DFT results

Compound; Space group; System; Method; Result
CoPd5; P-6m2; (0001) biaxial strain, ε = +1.6%; EAM (force field); volume 15 Å³ per atom
Ta2Ir5Co; Amm2; -; DFT-LDA; density of states within about 0.2 eV of the Fermi level 0.489 states/eV per atom